Computed values

| Crystal | Theory | Remark | Rate per path of hopping in the easiest direction (25 °C) [s⁻¹] | Rate per path of hopping in the easiest direction (100 °C) [s⁻¹] | Rate per path of hopping in the easiest direction (250 °C) [s⁻¹] | Rate per path of hopping in the easiest direction (400 °C) [s⁻¹] |
|---|---|---|---|---|---|---|
| single Cu adatom on the Mo(110) surface alloy with 25 at.% Au in the outermost layer | transition-state theory on r²SCAN+rVV10 | not checked against measurements; the added element's arrangement is assumed; the prefactor is assumed, and may be tenfold off | 1400 | 150000 | 3.4e+07 | 7.4e+08 |